Computed values

## wurtzite GaN, pair made of a Mn atom occupying a Ga lattice site and a Be atom occupying a Ga lattice site, charge -1, spin 2, about Cs symmetry, nucleus: Ga with 4 N at 1.94 to 1.97 Å, 3.1 Å from the atom with the most spin, mean of 2 alike
r²SCAN on HSE06 geometries results
CQ(⁶⁹Ga): 5.73 MHz
atomic spin population (Voronoi partitioning): 0.010 electrons

## β-Ga₂O₃, pair made of a Ge atom occupying a Ga lattice site and a Ca atom occupying a Ga lattice site, charge +1, spin 1/2, on the Ga site with 4 O at a mean 1.84 Å and the Ga site with 6 O at a mean 2.00 Å, about C1 symmetry, nucleus: Ga with 6 O at 1.93 to 2.07 Å, 2.07 Å from the atom with the most spin
DD-PBE0 on HSE06 geometries results
CQ(⁶⁹Ga): 15.1 MHz
atomic spin population (Voronoi partitioning): -0.005 electrons

## monoclinic ZrO₂ [P2₁/c], pair made of an O monovacancy and a Ga atom occupying a Zr lattice site, charge 0, spin 1/2, on the O site with 3 Zr at a mean 2.09 Å, about C1 symmetry, nucleus: Ga with 5 O at 1.91 to 2.10 Å, part of the defect, 4.29 Å from the atom with the most spin
DD-PBE0 on HSE06 geometries results
remark: this charge is never the stable one
CQ(⁶⁹Ga): 28.6 MHz
atomic spin population (Voronoi partitioning): 0.108 electrons